formula	symmetry	case	method	remark	result	experiment
OH-terminated monoclinic HfO₂(1̄11) (2.3 terminal and 2.3 bridging OH nm⁻²)	-	reaction O-H* + HfCl4 → O-HfCl3* + HCl, 1.31 nm² cell, gas at 10 Pa	transition-state theory on ωB97M-V//r²SCAN+rVV10	r2SCAN+rVV10 missed its lab check on sticking probabilities; the saddle may be that of another motion; with estimated vibrations	log10 of the net rate per site in s⁻¹, ignoring competing reactions (150 °C) 2.1; log10 of the net rate per site in s⁻¹, ignoring competing reactions (250 °C) 4.0; log10 of the net rate per site in s⁻¹, ignoring competing reactions (350 °C) 4.1; log10 of the net rate per site in s⁻¹, ignoring competing reactions (450 °C) 4.0	-
cubic tungsten (W)	Im3̄m, cubic	in biaxial tension in (100), equal strains in the plane, free along its normal	r2SCAN	-	lowest phonon frequency (over a small supercell's wavevectors without the translations, negative if imaginary, at 8% biaxial strain) 2.41 THz	-
4H-SiC(0001) slab with every top-layer silicon atom terminated by one hydrogen atom	-	HfCl4 adsorbed, 0.98 nm² cell, gas at 10 Pa	transition-state theory on HSE06-D3(BJ)//r²SCAN+rVV10	not checked against measurements; on the hexagonally stacked one of this polytype's two terraces	log10 of the equilibrium fractional coverage by the intact molecule, ignoring reactions (250 °C) -8.0	-
an adatom of Au on free-standing monolayer 1T-SnSe2	-	-	HSE06	such sites, shapes and spins missed their lab check	height of the Au atom above the sheet's outer atomic plane (charge 0) 0.20 Å; Bader charge of the Au atom (charge 0) -0.11 e; net spin moment (charge -1) 0.0 μB; distance from the Au atom to its nearest neighbour, Se (charge -1) 2.52 Å; height of the Au atom above the sheet's outer atomic plane (charge -1) 0.22 Å; Bader charge of the Au atom (charge -1) -0.12 e	-
Ge–O bond cleavage in Ge(OH)₃-OSiH₃ (a cluster model of SiGe oxide) by H₃PO₄ in aqueous solution	-	3 further explicit waters, etchant at 1 mol/L, associative path	ωB97M-V/SMD//B3LYP-D4	this method missed its lab check	electronic energy of the reactant complex relative to the separated reactants -55.3 kJ/mol; electronic energy of the first transition state relative to the separated reactants (Ge-O forms) -40.5 kJ/mol; electronic energy of the first intermediate relative to the separated reactants (adduct) -55.4 kJ/mol; electronic energy of the second transition state relative to the separated reactants (H transfer) -36.4 kJ/mol; electronic energy of the second intermediate relative to the separated reactants (adduct) -45.5 kJ/mol; electronic energy of the third transition state relative to the separated reactants (Ge-O breaks) -36.5 kJ/mol	-
low-density amorphous structure of InGaZnO₄ at 5.53 grams per cubic centimetre	-	24 Zn atoms, defect-free, quenched sample 2	HSE06 on r²SCAN geometries	such values missed their lab check; a learned potential made the glass	mean size of the quadrupole coupling C_Q of ⁶⁷Zn (over all) 26.0 MHz; mean size of the quadrupole coupling C_Q of ⁶⁷Zn (over the 15 bonded to 4 O) 24.1 MHz; mean size of the quadrupole coupling C_Q of ⁶⁷Zn (over the 7 bonded to 5 O) 22.9 MHz	-
a-SiO₂ surface at a coverage of 4.1 OH/nm²	-	band of the rock of CH3 bonded to N (mixed with the antisymmetric N-C stretch of CH3 bonded to N; the 4th highest in wavenumber of 4 such; one mode per cell) at the reacting site after the step O-H* + O-Hf(C5H5)(NMe2)2* → (O)2Hf(C5H5)(NMe2)* + HNMe2 (earlier: HfCp(NMe2)3 binds at O-H and loses NMe2 as HNMe2), 1.5 nm² cell	r²SCAN+rVV10	such values missed their lab check in r2SCAN+rVV10; one small patch, and a learned potential made the glass; the product may have lower forms	harmonic wavenumber 1070 cm-1; harmonic wavenumber with D in place of H 831 cm-1	-
CH₃O on O/Ru(0001) at an O precoverage of 11.8 atoms/nm²	-	1.02 nm² cell	rev-vdW-DF2	this method missed its lab check on clean surfaces	formation energy (against CH4(g), H2O(g) and H2(g)) 0.99 eV; change in adsorption energy from the clean surface (positive if weaker) 0.65 eV	-
hydroxylated rutile SnO2(110), with 4.7 terminal OH and 4.7 bridging OH per nm²	-	full inhibitor layer of (dimethylamino)trimethylsilane (bound by SiMe3(NMe2) + H* → SiC3H9* + C2H7N), 1.29 nm² cell, 2.3 molecules per nm²	r²SCAN+rVV10	this layer may not form	mean length of the Si-O bonds to the surface 1.66 Å; mean Bader charge of a molecule's largest adsorbed fragment 0.85 e; change in the cell's dipole moment from the uninhibited surface (positive if its positive end points outward) 0.13 e Å	-
NbIr	P4/mmm	r2SCAN structure	LAK + Boltzmann transport with a constant mean free path	the same calculation in r2SCAN missed its lab check; the lattice has imaginary phonons at 295 K in one or more functionals	apparent carrier density from the size of the mean Hall coefficient at 295 K 8.66 ×10²² cm⁻³; Hall mobility at 295 K per nm of mean free path 1.21 cm²/(V s)	-
neutral complex [Sn(HPO₄)(H₂O)₃] in water	-	distorted seesaw, singlet, ligand bound by 1 phosphoryl O, protonated at phosphoryl O; ligand, in any protonation state: phosphate	ωB97M-V/SMD//B3LYP-D4 with no outer waters	-	HOMO energy -9.964 eV; LUMO energy (may be a diffuse state) 0.666 eV; continuum solvation energy -186.8 kJ/mol; dipole moment 15.02 D	-
transfer of CH₃CH(CH₂)CH₃ from adsorbed Al(CH₃CH(CH₂)CH₃)I to the Al-terminated γ-TiAl(110) surface to leave adsorbed AlI	-	-	harmonic transition-state theory on optB88-vdW//rev-vdW-DF2	the same calculation in rev-vdW-DF2 missed its lab check on barriers	log10 of the forward rate constant in s⁻¹ (200 °C) 7.8; log10 of the forward rate constant in s⁻¹ (300 °C) 8.6; log10 of the forward rate constant in s⁻¹ (400 °C) 9.2; log10 of the backward rate constant in s⁻¹ (300 °C, per site at unit coverages) 11.3	-
unpassivated Mo(110) surface	-	reaction SiHMe3 → SiMe3* + H* (dissociative adsorption), 1.12 nm² cell	r²SCAN+rVV10	-	zero-point correction to the reaction energy (from the separated reactants to the product) -0.06 eV	-
aqueous protolytic equilibrium [Sn(OH)₂(H₂O)₄]²⁺ ⇄ [Sn(OH)₃(H₂O)₃]⁺ + H⁺	-	-	r²SCAN-D4/SMD//B3LYP-D4 with 12 explicit outer waters	the same calculation in ωB97M-V/SMD missed its lab check; the method's mean absolute error on like measurements is 2.6 log units; a structure keeps a stray imaginary mode	pKa at 25 °C -0.7	-
individual Cu ad-atom on Cu(111) whose topmost layer has one in four atoms replaced by Cr	-	-	transition-state theory on RPBE with PBEsol's prefactor	not checked against measurements; the added element's arrangement is assumed	rate per path of hopping in the easiest direction (25 °C) 2.4e+08 s⁻¹; rate per path of hopping in the easiest direction (100 °C) 1.5e+09 s⁻¹; rate per path of hopping in the easiest direction (250 °C) 1.2e+10 s⁻¹; rate per path of hopping in the easiest direction (400 °C) 3.9e+10 s⁻¹	-
gas-phase negative ion formation via e⁻ + SiHFCl → SiHCl + F⁻	-	-	PBE0-D3(BJ)//ωB97X-D3(BJ)	not checked against measurements	thermochemical threshold energy at 0 K 1.92 eV	-
alpha-magnesium	-	-	PBEsol	-	lattice constant a 3.1754 Å; lattice constant c 5.1572 Å	a = 3.209, c = 5.21 Å (298 K)
silicon (Si)	-	indium–iron complex (In_Si–Feᵢ), charge 0, spin 3/2, about C2v symmetry, nucleus: In with 4 Si at 2.51 to 2.62 Å and 1 Fe at 2.74 Å, part of the defect, 2.74 Å from the atom with the most spin	HSE06	the isotropic part lacks core polarization	isotropic ¹¹⁵In hyperfine coupling a -3.94 MHz; axial ¹¹⁵In hyperfine coupling b (A∥ = a + 2b) 13.7 MHz	-
rearranged form of bare β-Si3N4(0001), after replacing 2 N by 3 O at 4.0 places per nm²	-	reaction 2 N(surface) + 3 H2O(g) → 3 O(surface) + 2 NH3(g), 1.50 nm² cell	HSE06//r²SCAN+rVV10	not checked against measurements; a rebuilt layer, which a real surface needn't reach; its edge-sharing tetrahedra may be unusually reactive	mean reaction energy (from zero up to this coverage) -5.33 eV; mean reaction energy (from 2.7 per nm² up to this coverage) -5.40 eV	-
Σ25 (430)[001] symmetric tilt grain boundary in CsCl-type NiAl	-	-	RPBE	not checked against measurements; may depend on the cell's size	work of separation 2.39 J/m²	-
the gas-phase ion-pair formation e⁻ + Si(vinyl)F3 → SiF3⁻ + C2H3⁺ + e⁻	-	-	ωB97M-V//ωB97X-D3(BJ)	not checked against measurements	thermochemical threshold energy at 0 K 10.60 eV	-
TiN(111) with a full O layer on the sites of the next N layer and one third of the O terminated by H, versus amorphous SiO₂ (4.1 OH/nm²)	-	initial uptake of Mo(CO)6 with no inhibitor, precursor at 10 Pa	transition-state theory on rev-vdW-DF2//r²SCAN+rVV10 (no better than guessing on published processes)	this method missed its lab check on sticking probabilities; first steps on ideal surfaces, not a film's selectivity; one patch of a glass that a learned potential made; the slab has a lower form; this approach missed its lab check on selectivity; uptake on oxidised TiN may be too low	log10 of the uptake rate on oxidised TiN over that on SiO2 (150 °C) -4.0; log10 of the uptake rate on oxidised TiN over that on SiO2 (250 °C) -3.1; log10 of the uptake rate on oxidised TiN over that on SiO2 (350 °C) -2.5	-
C	Fd-3m	Zn on C's site	r2SCAN	-	distance from the Zn atom to its nearest neighbour, C (charge -2) 1.78 Å; displacement of the Zn atom from the lattice site (charge -2) 0.00 Å	-
gas-phase reaction SnH3(NHMe) → SnH4 + HN=CH2	-	-	transition-state theory on PBE0-D3(BJ)	not checked against measurements	log10 of the high-pressure rate constant in s⁻¹ (200 °C) -16.6; log10 of the high-pressure rate constant in s⁻¹ (300 °C) -11.4; log10 of the high-pressure rate constant in s⁻¹ (400 °C) -7.8	-